Relaxed structures from a DFT study of these cases, among others:
- MoF6 adsorbed on a full inhibitor layer of butanal (bound by butanal → C4H7O* + ½ H2; 5.9 per nm²) on bare Mo(110)
- the reaction [C4H7O]* + MoF6 → F* + [C4H7O]MoF5* at a full inhibitor layer of butanal (bound by butanal → C4H7O* + ½ H2; 5.9 per nm²) on bare Mo(110)
- the reaction MoF6 → MoF5* + F* at a full inhibitor layer of butanal (bound by butanal → C4H7O* + ½ H2; 5.9 per nm²) on bare Mo(110)
- the reaction MoF6 → MoF4* + F* + F* at a full inhibitor layer of butanal (bound by butanal → C4H7O* + ½ H2; 5.9 per nm²) on bare Mo(110)
- MoF6 adsorbed on a full inhibitor layer of butanal (bound by butanal → C4H7O* + ½ H2; 5.9 per nm²), less one molecule per cell, on bare Mo(110)
- the reaction MoF6 → MoF4* + F* + F* at a full inhibitor layer of butanal (bound by butanal → C4H7O* + ½ H2; 5.9 per nm²), less one molecule per cell, on bare Mo(110)
- the reaction MoF6 → MoF6* (between the inhibitors) at a full inhibitor layer of butanal (bound by butanal → C4H7O* + ½ H2; 5.9 per nm²), less one molecule per cell, on bare Mo(110)
- the reaction MoF6 → MoF5* + F* at a full inhibitor layer of butanal (bound by butanal → C4H7O* + ½ H2; 5.9 per nm²), less one molecule per cell, on bare Mo(110)

They can include metastable forms and reference structures, such as a clean host or a free molecule. Learned potentials proposed many of the starting structures, and made any amorphous part.

A slab (C32F6H56Mo89O8), relaxed in r2SCAN+rVV10 with the first 44 atoms held:
191
Lattice="12.9631 0 0 -6.1003 11.8623 0 0 0 30" pbc="T T F"
Mo 6.482 0 6
Mo 9.15 0.539 6
Mo 11.819 1.078 6
Mo 1.525 1.618 6
Mo 4.194 2.157 6
Mo 6.863 2.696 6
Mo 9.532 3.235 6
Mo -0.762 3.774 6
Mo 1.906 4.314 6
Mo 4.575 4.853 6
Mo 7.244 5.392 6
Mo -3.05 5.931 6
Mo -0.381 6.47 6
Mo 2.288 7.01 6
Mo 4.957 7.549 6
Mo 7.625 8.088 6
Mo -2.669 8.627 6
Mo 0 9.166 6
Mo 2.669 9.706 6
Mo 5.338 10.245 6
Mo -4.957 10.784 6
Mo -2.288 11.323 6
Mo 0 0 8.223
Mo 2.669 0.539 8.223
Mo 5.338 1.078 8.223
Mo 8.007 1.618 8.223
Mo 10.676 2.157 8.223
Mo 0.381 2.696 8.223
Mo 3.05 3.235 8.223
Mo 5.719 3.774 8.223
Mo 8.388 4.314 8.223
Mo -1.906 4.853 8.223
Mo 0.763 5.392 8.223
Mo 3.431 5.931 8.223
Mo 6.1 6.47 8.223
Mo 8.769 7.01 8.223
Mo -1.525 7.549 8.223
Mo 1.144 8.088 8.223
Mo 3.813 8.627 8.223
Mo 6.482 9.166 8.223
Mo -3.813 9.706 8.223
Mo -1.144 10.245 8.223
Mo 1.525 10.784 8.223
Mo 4.194 11.323 8.223
Mo 11.801 1.087 10.432
Mo 9.521 3.262 10.434
Mo -3.027 5.916 10.448
Mo 2.291 7.023 10.446
Mo 7.609 8.11 10.411
Mo 5.297 10.238 10.439
Mo -4.967 10.776 10.397
Mo 9.129 0.523 10.467
Mo 1.538 1.618 10.461
Mo 4.204 2.171 10.47
Mo 6.865 2.683 10.479
Mo -0.733 3.784 10.464
Mo 1.922 4.305 10.496
Mo 4.579 4.843 10.452
Mo 7.243 5.397 10.471
Mo -0.366 6.459 10.456
Mo 4.951 7.548 10.462
Mo -2.668 8.627 10.462
Mo -0.02 9.161 10.458
Mo 2.668 9.718 10.461
Mo -2.298 11.315 10.47
Mo 0.371 11.851 10.462
Mo 12.91 0.056 12.548
Mo 10.684 2.181 12.522
Mo 2.68 0.513 12.554
Mo 7.976 1.723 12.591
Mo -1.943 4.844 12.614
Mo 3.514 5.911 12.624
Mo 6.155 6.547 12.601
Mo 8.751 6.972 12.619
Mo -1.513 7.503 12.631
Mo 1.208 7.949 12.632
Mo 6.492 9.175 12.583
Mo -3.869 9.675 12.606
Mo 5.241 0.934 12.704
Mo 0.373 2.63 12.653
Mo 3.044 3.198 12.699
Mo 5.745 3.776 12.688
Mo 8.384 4.338 12.683
Mo 0.863 5.348 12.683
Mo 3.773 8.587 12.726
Mo -1.133 10.155 12.713
Mo 1.49 10.722 12.652
Mo 4.238 11.405 12.729
O 7.138 0.47 14.022
O 4.16 4.369 14.088
O 7.352 3.247 14.167
O 1.346 3.743 14.194
O 3.06 10.51 14.222
O 10.516 0.983 14.31
O 3.769 7.16 14.305
O -4.096 8.307 14.285
F -1.46 8.812 14.275
F 9.698 4.483 14.401
F -1.359 6.1 14.357
C 11.704 0.314 14.532
C -0.047 1.127 14.523
C 2.533 7.767 14.538
C 7.673 8.96 14.587
H -0.319 10.563 14.633
C 5.961 0.738 14.725
H -0.373 2.16 14.747
C 1.345 6.94 14.693
H 6.568 7.132 14.706
C 6.419 8.242 14.654
C -0.991 11.46 14.712
H 1.655 5.888 14.798
H -4.588 11.608 14.965
H 1.924 1.416 15.238
Mo -3.267 6.524 15.154
H 2.618 8.579 15.253
H 7.839 9.735 15.334
H 5.544 11.391 15.281
C 1.121 0.682 15.381
H 6.059 1.469 15.516
C 7.479 3.454 15.531
C 4.263 4.388 15.465
H -2.79 10.56 15.465
H 4.186 2.347 15.569
C 1.133 3.778 15.564
H -0.944 4.115 15.568
H 4.512 8.748 15.597
C 3.051 10.785 15.556
H 7.118 4.426 15.843
H 0.173 8.36 15.826
C 5.567 8.71 15.834
C -2.038 11.286 15.785
H 3.551 0.375 15.937
H 8.373 1.618 15.93
H 4.306 5.394 15.87
C 0.542 7.339 15.935
H 3.998 11.118 15.948
H -0.341 6.719 16.042
H 1.065 10.294 15.994
H 2.044 3.64 16.13
F 8.049 6.399 16.07
H 5.862 9.738 16.065
C 4.263 3.257 16.16
C -0.042 3.968 16.152
F -2.692 7.914 16.296
C 8.001 2.549 16.352
C 2.021 10.622 16.383
F -2.547 5.377 16.51
C 0.869 0.492 16.875
H 5.56 6.816 16.881
H -0.989 9.83 17.005
C 5.764 7.868 17.09
C -1.45 10.813 17.113
H 6.864 11.715 17.062
C 1.376 7.199 17.206
H 2.261 7.842 17.204
H 1.718 6.167 17.318
H 1.73 0.019 17.353
H 0.691 1.448 17.364
H 6.789 7.924 17.457
H -0.703 11.519 17.485
C 4.293 3.111 17.644
H 10.696 3.479 17.639
C -0.199 4.024 17.638
C 8.073 2.705 17.841
H 10.003 0.241 17.912
H 11.766 2.099 17.909
H 3.517 2.385 17.924
H 5.238 2.63 17.929
H -0.419 5.059 17.92
H 5.084 8.194 17.881
H -2.236 10.716 17.865
C 2.11 10.871 17.856
H 8.656 4.783 17.986
C -1.354 3.156 18.133
H 0.745 3.752 18.126
H 6.92 4.533 18.078
H 0.779 7.45 18.087
H 1.423 11.684 18.12
H 9.034 2.311 18.184
H 3.127 4.843 18.223
H 4.862 5.137 18.203
H 4.201 10.386 18.192
H 7.328 2.033 18.294
C 7.884 4.117 18.372
C 4.098 4.394 18.437
H 1.717 9.992 18.381
C 3.5 11.203 18.381
H -1.488 3.26 19.211
H 7.928 4.122 19.463
H 4.149 4.195 19.508
H 3.471 11.378 19.457

A slab (C32F6H56Mo89O8), relaxed in r2SCAN+rVV10 with the first 44 atoms held:
191
Lattice="12.9631 0 0 -6.1003 11.8623 0 0 0 30" pbc="T T F"
Mo 6.482 0 6
Mo 9.15 0.539 6
Mo 11.819 1.078 6
Mo 1.525 1.618 6
Mo 4.194 2.157 6
Mo 6.863 2.696 6
Mo 9.532 3.235 6
Mo -0.762 3.774 6
Mo 1.906 4.314 6
Mo 4.575 4.853 6
Mo 7.244 5.392 6
Mo -3.05 5.931 6
Mo -0.381 6.47 6
Mo 2.288 7.01 6
Mo 4.957 7.549 6
Mo 7.625 8.088 6
Mo -2.669 8.627 6
Mo 0 9.166 6
Mo 2.669 9.706 6
Mo 5.338 10.245 6
Mo -4.957 10.784 6
Mo -2.288 11.323 6
Mo 0 0 8.223
Mo 2.669 0.539 8.223
Mo 5.338 1.078 8.223
Mo 8.007 1.618 8.223
Mo 10.676 2.157 8.223
Mo 0.381 2.696 8.223
Mo 3.05 3.235 8.223
Mo 5.719 3.774 8.223
Mo 8.388 4.314 8.223
Mo -1.906 4.853 8.223
Mo 0.763 5.392 8.223
Mo 3.431 5.931 8.223
Mo 6.1 6.47 8.223
Mo 8.769 7.01 8.223
Mo -1.525 7.549 8.223
Mo 1.144 8.088 8.223
Mo 3.813 8.627 8.223
Mo 6.482 9.166 8.223
Mo -3.813 9.706 8.223
Mo -1.144 10.245 8.223
Mo 1.525 10.784 8.223
Mo 4.194 11.323 8.223
Mo 11.808 1.084 10.447
Mo 1.538 1.586 10.429
Mo 9.526 3.277 10.442
Mo 4.577 4.854 10.44
Mo 2.281 7.026 10.426
Mo 7.602 8.103 10.405
Mo 5.296 10.25 10.424
Mo -4.965 10.766 10.404
Mo 9.135 0.529 10.479
Mo 4.201 2.171 10.471
Mo 6.868 2.693 10.482
Mo -0.729 3.77 10.484
Mo 1.909 4.289 10.465
Mo 7.244 5.4 10.474
Mo -3.029 5.917 10.461
Mo -0.371 6.441 10.495
Mo 4.945 7.546 10.457
Mo -2.668 8.624 10.468
Mo -0.026 9.166 10.454
Mo 2.668 9.723 10.474
Mo -2.292 11.316 10.461
Mo 0.373 11.851 10.464
Mo 10.657 2.151 12.52
Mo 12.905 0.057 12.554
Mo 2.655 0.52 12.57
Mo 7.972 1.75 12.598
Mo 3.039 3.14 12.591
Mo 3.44 5.828 12.584
Mo 6.147 6.537 12.614
Mo 8.716 6.987 12.62
Mo 1.191 7.994 12.624
Mo 6.446 9.18 12.558
Mo -3.854 9.694 12.56
Mo 5.233 0.932 12.697
Mo 0.448 2.66 12.709
Mo 5.761 3.8 12.69
Mo 8.411 4.333 12.69
Mo -1.926 4.805 12.725
Mo 0.841 5.38 12.676
Mo -1.514 7.525 12.668
Mo 3.807 8.563 12.665
Mo -1.15 10.161 12.735
Mo 1.479 10.723 12.673
Mo 4.215 11.383 12.77
O 7.062 0.534 14.013
O 4.086 4.273 14.065
O 7.319 3.258 14.166
O -0.139 4.209 14.165
O 3.76 7.125 14.208
O 10.563 0.973 14.338
O -4.212 8.38 14.259
F -1.568 8.855 14.312
O 2.974 10.624 14.289
F 9.638 4.605 14.439
C 11.741 0.283 14.549
C 0.002 1.09 14.536
F -1.578 6.328 14.476
C 2.562 7.775 14.505
C 7.52 8.995 14.548
H 6.601 7.096 14.623
C 6.336 8.188 14.633
H -0.351 10.603 14.635
C 5.902 0.783 14.744
H 1.687 5.902 14.725
C 1.363 6.964 14.665
C -1.031 11.496 14.734
H -0.296 2.114 14.796
H 2.034 1.205 15.091
H -4.719 11.453 15.143
Mo 9.483 6.634 15.235
H 2.703 8.57 15.231
H 7.652 9.776 15.287
H 5.575 11.353 15.3
C 1.152 0.624 15.399
C 4.224 4.465 15.415
H 5.969 1.541 15.515
C 7.493 3.379 15.537
C 0.152 4.142 15.518
H -2.866 10.659 15.473
H 8.908 1.866 15.644
C 2.966 10.883 15.619
H 1.203 4.315 15.741
H 4.745 5.387 15.651
H 4.708 9.228 15.654
H 0.208 8.373 15.806
C -2.064 11.315 15.816
C 0.566 7.347 15.913
C 5.451 8.457 15.863
H 3.6 0.427 16.036
H 3.268 2.713 15.994
H 6.906 4.179 15.97
H -0.322 6.734 16.009
H 1.004 10.309 16.028
H 3.902 11.258 16.01
F 7.801 6.339 16.065
H 4.879 7.554 16.064
C 8.348 2.613 16.203
H -1.765 3.641 16.167
C 3.773 3.615 16.333
F -3.025 8.054 16.387
C 1.94 10.662 16.441
C -0.736 3.828 16.454
F -2.82 5.506 16.626
C 0.963 0.748 16.91
H -1.074 9.735 16.929
C 6.225 8.825 17.132
H 6.576 9.86 17.128
C -1.487 10.729 17.103
H -0.027 0.397 17.211
H 1.058 1.784 17.231
C 1.393 7.198 17.189
H 2.298 7.811 17.176
H 1.696 6.155 17.328
H 7.091 8.176 17.268
H 1.705 0.152 17.447
H -0.71 11.375 17.514
C 8.657 2.733 17.658
H 9.736 2.913 17.751
C 3.945 3.816 17.806
H 5.522 5.325 17.775
H -2.276 10.618 17.849
C -0.374 3.78 17.905
H 3.891 5.981 17.904
C 1.997 10.866 17.923
H 0.712 3.891 18.002
H 8.07 4.791 17.977
H 5.578 8.707 18.004
H 9.974 0.102 18.092
H 8.493 1.759 18.133
H 0.804 7.488 18.062
H 4.566 2.998 18.198
C 4.537 5.159 18.215
H 1.354 11.714 18.197
H -0.619 2.788 18.306
H 2.972 3.681 18.295
H 4.031 10.221 18.29
H 6.825 3.604 18.405
C 7.898 3.807 18.416
H -0.881 5.838 18.39
H 1.53 9.999 18.406
C 3.388 11.076 18.503
H -2.145 4.697 18.784
C -1.065 4.835 18.773
H 4.651 5.211 19.298
H 8.217 3.837 19.459
H 3.338 11.203 19.585
H -0.691 4.773 19.797

A slab (C32F6H56Mo89O8, net moment 1.9 μB), relaxed in r2SCAN+rVV10 with the first 44 atoms held:
191
Lattice="12.9631 0 0 -6.1003 11.8623 0 0 0 30" pbc="T T F"
Mo 6.482 0 6
Mo 9.15 0.539 6
Mo 11.819 1.078 6
Mo 1.525 1.618 6
Mo 4.194 2.157 6
Mo 6.863 2.696 6
Mo 9.532 3.235 6
Mo -0.762 3.774 6
Mo 1.906 4.314 6
Mo 4.575 4.853 6
Mo 7.244 5.392 6
Mo -3.05 5.931 6
Mo -0.381 6.47 6
Mo 2.288 7.01 6
Mo 4.957 7.549 6
Mo 7.625 8.088 6
Mo -2.669 8.627 6
Mo 0 9.166 6
Mo 2.669 9.706 6
Mo 5.338 10.245 6
Mo -4.957 10.784 6
Mo -2.288 11.323 6
Mo 0 0 8.223
Mo 2.669 0.539 8.223
Mo 5.338 1.078 8.223
Mo 8.007 1.618 8.223
Mo 10.676 2.157 8.223
Mo 0.381 2.696 8.223
Mo 3.05 3.235 8.223
Mo 5.719 3.774 8.223
Mo 8.388 4.314 8.223
Mo -1.906 4.853 8.223
Mo 0.763 5.392 8.223
Mo 3.431 5.931 8.223
Mo 6.1 6.47 8.223
Mo 8.769 7.01 8.223
Mo -1.525 7.549 8.223
Mo 1.144 8.088 8.223
Mo 3.813 8.627 8.223
Mo 6.482 9.166 8.223
Mo -3.813 9.706 8.223
Mo -1.144 10.245 8.223
Mo 1.525 10.784 8.223
Mo 4.194 11.323 8.223
Mo 11.801 1.087 10.433
Mo 9.52 3.261 10.435
Mo 2.292 7.024 10.446
Mo 7.613 8.106 10.411
Mo 5.298 10.238 10.438
Mo -4.967 10.777 10.398
Mo 9.13 0.523 10.468
Mo 1.538 1.619 10.462
Mo 4.204 2.17 10.47
Mo 6.865 2.683 10.482
Mo -0.733 3.787 10.466
Mo 1.923 4.305 10.499
Mo 4.578 4.842 10.453
Mo 7.239 5.39 10.462
Mo -3.029 5.912 10.45
Mo -0.365 6.46 10.451
Mo 4.95 7.55 10.463
Mo -2.664 8.625 10.461
Mo -0.018 9.167 10.453
Mo 2.668 9.721 10.46
Mo -2.3 11.312 10.475
Mo 0.371 11.851 10.466
Mo 10.686 2.19 12.521
Mo 12.906 0.055 12.551
Mo 2.678 0.511 12.554
Mo 7.974 1.729 12.598
Mo -1.953 4.85 12.628
Mo 3.517 5.912 12.625
Mo 6.165 6.552 12.607
Mo 8.717 6.987 12.58
Mo -1.486 7.499 12.6
Mo 1.211 7.947 12.632
Mo 6.495 9.178 12.585
Mo -3.879 9.673 12.623
Mo 1.483 10.723 12.65
Mo 5.238 0.934 12.706
Mo 0.374 2.633 12.656
Mo 3.044 3.197 12.703
Mo 5.746 3.777 12.687
Mo 8.396 4.348 12.69
Mo 0.86 5.347 12.688
Mo 3.77 8.59 12.726
Mo -1.139 10.149 12.713
Mo 4.238 11.402 12.73
O 7.132 0.466 14.02
O 4.162 4.371 14.086
O 7.358 3.251 14.163
O 1.35 3.747 14.193
O 3.054 10.515 14.222
O 10.509 0.989 14.303
F -1.372 6.12 14.332
O 3.77 7.164 14.306
O -4.089 8.25 14.282
F -1.53 8.796 14.263
F 9.714 4.47 14.413
C 11.695 0.318 14.533
C -0.054 1.13 14.524
C 2.533 7.767 14.542
C 6.432 8.247 14.645
C 7.703 8.943 14.584
H -0.329 10.549 14.624
C 5.958 0.727 14.728
C 1.345 6.94 14.693
H 6.581 7.138 14.72
C -0.997 11.451 14.71
H -0.376 2.162 14.755
H 1.656 5.89 14.807
H -4.604 11.597 14.954
H 1.923 1.4 15.229
Mo -3.282 6.507 15.277
H 2.617 8.58 15.256
H 7.889 9.7 15.345
H 5.531 11.4 15.285
C 1.115 0.673 15.375
H 6.056 1.457 15.521
C 7.489 3.46 15.53
C 4.268 4.393 15.463
H 4.525 8.823 15.539
H -2.798 10.554 15.464
H 4.198 2.351 15.575
C 1.145 3.77 15.567
H -0.927 4.141 15.587
C 3.042 10.792 15.556
H 7.154 4.442 15.839
H 0.146 8.361 15.799
C 5.571 8.742 15.808
C -2.044 11.278 15.784
H 3.549 0.369 15.937
H 8.358 1.61 15.924
H 4.312 5.4 15.865
C 0.524 7.345 15.921
H 3.985 11.138 15.947
H -0.354 6.718 16.024
H 5.899 9.759 16.047
H 1.062 10.278 15.997
H 2.056 3.61 16.125
C 4.275 3.264 16.161
C -0.024 3.971 16.164
F 7.978 6.411 16.162
C 7.999 2.545 16.348
C 2.014 10.619 16.384
F -2.805 7.938 16.454
F -2.513 5.369 16.593
C 0.871 0.479 16.87
H 5.467 6.852 16.856
H -1.007 9.813 17.003
C 5.694 7.897 17.071
C -1.458 10.8 17.111
H 6.859 11.715 17.06
C 1.344 7.224 17.205
H 2.224 7.873 17.207
H 1.691 6.196 17.331
H -4.372 11.851 17.337
H 0.713 1.435 17.366
H 6.706 7.922 17.475
H -0.708 11.501 17.484
C 4.305 3.127 17.646
H 10.727 3.461 17.677
C -0.167 4.007 17.651
C 8.079 2.694 17.836
H 4.992 8.247 17.833
H 9.987 0.259 17.908
H 11.801 2.079 17.916
H 3.529 2.402 17.93
H 5.25 2.649 17.935
H -0.383 5.039 17.948
H -2.246 10.704 17.861
C 2.103 10.874 17.856
H 8.654 4.773 18.009
H 0.783 3.73 18.125
H 6.921 4.518 18.086
H 0.732 7.479 18.074
H 1.409 11.681 18.118
H 9.044 2.303 18.172
C -1.315 3.133 18.152
H 3.139 4.865 18.207
H 4.876 5.154 18.196
H 4.199 10.407 18.192
H 7.342 2.013 18.287
C 7.884 4.1 18.382
C 4.109 4.416 18.43
H 1.717 9.994 18.384
C 3.491 11.218 18.38
H -1.433 3.227 19.233
H 7.922 4.091 19.473
H 4.154 4.223 19.502
H 3.46 11.396 19.455

A slab (C32F6H56Mo89O8), relaxed in r2SCAN+rVV10 with the first 44 atoms held:
191
Lattice="12.9631 0 0 -6.1003 11.8623 0 0 0 30" pbc="T T F"
Mo 6.482 0 6
Mo 9.15 0.539 6
Mo 11.819 1.078 6
Mo 1.525 1.618 6
Mo 4.194 2.157 6
Mo 6.863 2.696 6
Mo 9.532 3.235 6
Mo -0.762 3.774 6
Mo 1.906 4.314 6
Mo 4.575 4.853 6
Mo 7.244 5.392 6
Mo -3.05 5.931 6
Mo -0.381 6.47 6
Mo 2.288 7.01 6
Mo 4.957 7.549 6
Mo 7.625 8.088 6
Mo -2.669 8.627 6
Mo 0 9.166 6
Mo 2.669 9.706 6
Mo 5.338 10.245 6
Mo -4.957 10.784 6
Mo -2.288 11.323 6
Mo 0 0 8.223
Mo 2.669 0.539 8.223
Mo 5.338 1.078 8.223
Mo 8.007 1.618 8.223
Mo 10.676 2.157 8.223
Mo 0.381 2.696 8.223
Mo 3.05 3.235 8.223
Mo 5.719 3.774 8.223
Mo 8.388 4.314 8.223
Mo -1.906 4.853 8.223
Mo 0.763 5.392 8.223
Mo 3.431 5.931 8.223
Mo 6.1 6.47 8.223
Mo 8.769 7.01 8.223
Mo -1.525 7.549 8.223
Mo 1.144 8.088 8.223
Mo 3.813 8.627 8.223
Mo 6.482 9.166 8.223
Mo -3.813 9.706 8.223
Mo -1.144 10.245 8.223
Mo 1.525 10.784 8.223
Mo 4.194 11.323 8.223
Mo 11.816 1.092 10.442
Mo 9.54 3.241 10.393
Mo 7.637 8.093 10.449
Mo -2.66 8.633 10.432
Mo -0.006 9.186 10.423
Mo 2.683 9.719 10.447
Mo 5.317 10.229 10.441
Mo -4.96 10.773 10.404
Mo 6.476 0.002 10.454
Mo 9.127 0.528 10.478
Mo 1.529 1.615 10.456
Mo 4.199 2.184 10.457
Mo 6.867 2.702 10.513
Mo -0.728 3.791 10.484
Mo 1.914 4.305 10.503
Mo 4.584 4.838 10.474
Mo 7.226 5.386 10.459
Mo 9.916 5.901 10.457
Mo -0.374 6.488 10.479
Mo 2.292 7.022 10.455
Mo 4.967 7.545 10.469
Mo -2.304 11.327 10.466
Mo 2.691 0.519 12.547
Mo 10.696 2.209 12.537
Mo 8.771 6.989 12.548
Mo 12.939 0.035 12.556
Mo 8.02 1.704 12.573
Mo 2.979 3.194 12.646
Mo -1.953 4.793 12.581
Mo 3.44 5.978 12.561
Mo 6.195 6.546 12.621
Mo -1.43 7.523 12.588
Mo 1.197 8.057 12.645
Mo 6.538 9.126 12.626
Mo -1.163 10.143 12.602
Mo 1.545 10.715 12.647
Mo 5.279 1.05 12.693
Mo 0.387 2.633 12.701
Mo 8.403 4.297 12.719
Mo 3.768 8.627 12.74
Mo -3.804 9.635 12.673
Mo 4.263 11.386 12.705
Mo 5.745 3.777 12.806
Mo 0.77 5.463 12.818
O 7.069 0.427 13.959
F 3.969 4.399 14.022
O -1.109 5.977 14.127
O 1.386 3.826 14.201
O 3.08 10.517 14.22
O 10.521 0.938 14.27
O 3.79 7.11 14.274
O -3.872 8.318 14.283
C 11.703 0.286 14.533
C -0.048 1.098 14.53
H -0.506 10.448 14.484
C 2.654 7.814 14.585
C 6.674 8.086 14.646
C 7.874 8.923 14.555
C -1.102 11.427 14.615
C 5.911 0.654 14.703
H -0.365 2.151 14.714
H 6.985 7.007 14.692
C 1.334 7.218 14.701
H 8.118 2.097 14.849
C 8.546 3.104 14.78
C 7.582 4.155 14.795
O 6.22 3.854 14.945
H -4.479 11.698 14.94
H 1.371 6.154 14.98
H 10.692 3.092 15.172
H 7.861 5.062 15.331
H 2.864 8.592 15.315
H 7.963 9.702 15.312
H 5.522 11.395 15.309
C 1.08 0.649 15.44
H 6.016 1.336 15.532
H 1.79 1.475 15.528
C 1.663 4.039 15.539
C -1.428 5.755 15.451
H -2.853 10.544 15.493
H -0.525 7.979 15.575
H 0.823 9.073 15.597
C 3.133 10.692 15.575
C 9.747 3.276 15.691
H 2.578 4.601 15.678
H -2.778 7.33 15.679
C 0.548 8.027 15.737
C -2.098 11.294 15.747
H 3.503 0.389 15.881
H -0.888 4.914 15.87
H 4.91 7.892 15.885
C 5.859 8.42 15.893
H 5.641 9.491 15.869
H 9.768 4.319 15.981
H 4.116 10.514 15.987
H 1.13 11.145 15.997
F 4.094 2.654 16.18
C -2.284 6.488 16.154
C 2.12 10.974 16.392
H 0.031 3.073 16.474
F 4.494 5.415 16.515
C 0.943 3.653 16.59
H 9.653 1.353 16.678
C 0.665 0.174 16.832
Mo 5.44 3.827 16.813
H 7.003 11.079 16.801
C 9.679 2.41 16.942
H -0.888 9.965 16.982
C -1.43 10.908 17.069
F 6.468 2.287 17.211
H 6.846 7.023 17.228
C 0.906 7.598 17.156
C 6.61 8.086 17.18
H 0 0.895 17.311
H 1.991 7.597 17.301
H 7.546 8.646 17.259
F 6.927 4.838 17.409
H 0.542 6.589 17.359
H -0.736 11.685 17.395
H 1.54 0.049 17.473
H 8.79 2.643 17.53
H 10.559 2.589 17.57
H 9.282 5.782 17.586
C -2.658 6.181 17.568
H -2.185 10.785 17.85
H 2.249 4.668 17.921
H 0.47 8.27 17.898
C 2.258 11.077 17.877
C 1.379 4.008 17.978
H -2.015 5.387 17.964
H -3.229 8.212 18.065
H 6.004 8.327 18.057
H 4.398 11.429 18.054
H 8.059 0.228 18.177
H 3.932 9.729 18.182
H 1.51 10.418 18.335
H 2.504 2.201 18.38
C 3.633 10.749 18.438
F 4.71 3.763 18.549
H 0.581 4.58 18.469
C -2.608 7.411 18.474
H -1.593 7.794 18.571
C 1.722 2.799 18.849
H 0.848 2.167 19.019
H -2.983 7.175 19.47
H 3.633 10.834 19.525
H 2.096 3.13 19.818
